Simulation summary

* In₆TeO₁₂ (R3̄, #148): SCAN (remark: doubtful) mh* (harmonic average over directions) 2.068 m_0